{"formula": "monoclinic hafnium(IV) oxide", "case": "Cu_i-La_Hf associate, charge -1, spin 1/2, about C1 symmetry, nucleus: O with 1 Cu at 1.94 Å, 2 Hf at 2.09 to 2.10 Å and 1 La at 2.42 Å, 1.94 Å from the atom with the most spin", "xc": "PBEsol on HSE06 geometries", "remark": "this charge is never the stable one", "isotropic ¹⁷O hyperfine coupling a [MHz]": -23.3, "axial ¹⁷O hyperfine coupling b (A∥ = a + 2b) [MHz]": -12.7, "quadrupole coupling eQVzz/h of ¹⁷O [MHz]": 3.07, "net spin on the atom (in its Voronoi cell) [electrons]": 0.081}
{"formula": "monoclinic zirconium(IV) oxide", "sg": "P21/c, #14", "case": "F_i-Cl_O associate, charge +1, spin 1/2, on the O site with 3 Zr at a mean 2.09 Å, about C1 symmetry, nucleus: O with 3 Zr at 2.18 to 2.37 Å and 1 Cl at 2.21 Å, with the most spin", "xc": "r2SCAN on HSE06 geometries", "remark": "this charge is never the stable one; in a test radical the isotropic part was over 25% off the all-electron value", "isotropic ¹⁷O hyperfine coupling a [MHz]": -89.6, "axial ¹⁷O hyperfine coupling b (A∥ = a + 2b) [MHz]": -101}
{"formula": "α-Al2O3", "sg": "R-3c", "case": "C on Al's site next to Zn on Al's site, charge +2, spin 1, about C1 symmetry, nucleus: O with 4 Al at 1.86 to 2.03 Å, 2.54 Å from the atom with the most spin", "xc": "PBEsol on HSE06 geometries", "isotropic ¹⁷O hyperfine coupling a [MHz]": -3.51, "axial ¹⁷O hyperfine coupling b (A∥ = a + 2b) [MHz]": -7.66, "quadrupole coupling eQVzz/h of ¹⁷O [MHz]": 1.00, "net spin on the atom (in its Voronoi cell) [electrons]": 0.093}